Computed values

InBPSb (R3m) by optB88-vdW → S-wave velocity of the polycrystalline material 2.897 km s⁻¹, Debye temperature derived from elastic moduli 337.4 K
Cd3HgSTe3 (Ima2) by Stillinger-Weber (force field) → S-wave velocity of the polycrystalline material 1.839 km s⁻¹, Debye temperature derived from elastic moduli 193.8 K
Ag2Sc2TeSe3 (Fmm2) by PBEsol → S-wave velocity of the polycrystalline material 1.116 km s⁻¹, Debye temperature derived from elastic moduli 124.7 K
hafnium zirconium nitride Hf3ZrN4 (C2/c) by PET-OMAD-S (machine-learned potential) → S-wave velocity of the polycrystalline material 3.473 km s⁻¹, Debye temperature derived from elastic moduli 509.5 K
Al5P2As2Sb (Imm2) by PBEsol → S-wave velocity of the polycrystalline material 3.381 km s⁻¹, Debye temperature derived from elastic moduli 393.9 K
Li2HSeCl (Imma) by PBEsol → S-wave velocity of the polycrystalline material 1.265 km s⁻¹, Debye temperature derived from elastic moduli 158.1 K
intermetallic CrW (Cmmm) by PBE → S-wave velocity of the polycrystalline material 3.065 km s⁻¹, Debye temperature derived from elastic moduli 421.6 K
SrGa2 (P6/mmm) by PBEsol → S-wave velocity of the polycrystalline material 2.611 km s⁻¹, Debye temperature derived from elastic moduli 293.8 K
Al2B3N4P (Imm2) by PBE → S-wave velocity of the polycrystalline material 7.298 km s⁻¹, Debye temperature derived from elastic moduli 1157 K
HfN (P63mc) by LDA → S-wave velocity of the polycrystalline material 1.827 km s⁻¹, Debye temperature derived from elastic moduli 255.7 K; vs lab value: HfN (NaCl type, Fm-3m): Debye temperature 291 K (298 K, diffraction, X-ray Debye-Waller factors)
calcium tin titanium oxide Ca2SnTiO6 (Pmm2) by r2SCAN → S-wave velocity of the polycrystalline material 3.470 km s⁻¹, Debye temperature derived from elastic moduli 498.2 K
Zn4SeTe3 (Pm) by PBEsol → S-wave velocity of the polycrystalline material 2.077 km s⁻¹, Debye temperature derived from elastic moduli 231.8 K